Simulation summary

BLYP gives an Ag-on-Cu substitution (Ag_Cu) in cupric oxide [No. 131] (1 in 16) (remark: doubtful: it includes the strain energy of another functional's geometry) a ΔE_sub of 1.02 eV.